Computed values

Crystal; Symmetry; Functional; Remark; Calculated energy band gap [eV]
In8Rh(PF6)7F6; P1; HSE06; -; 1.94
SmMn2O5; Pbam; r2SCAN+U; 4f levels left out; 1.80